First-principles data

rev-vdW-DF2 gives NH2 adsorbed on Rh(111) precovered with 7.9 NH per nm² (1.01 nm² cell) (remark: the layer rearranges into a higher form than its reference, and a lower one may exist) a minimum adsorbate–surface N–Rh distance of 2.07 angstrom and a N–H bond length in the adsorbate of 1.02 angstrom.